FeRhAl2 in #123 by GGA-PBEsol → aggregate compressional wave velocity V_P 7.080 km s⁻¹, S-wave velocity of the polycrystalline material 4.059 km s⁻¹, Debye temperature from elastic constants 582.1 K